crystal  symmetry  theory  shear modulus [GPa]  Young's modulus of elasticity [GPa]  Poisson's ratio  density [g/cc]  bulk modulus B [GPa]  universal anisotropy index A^U
C6H7CdI2NO  P-1  r2SCAN+rVV10  5.0  13.1  0.30  2.97  10.9  2.0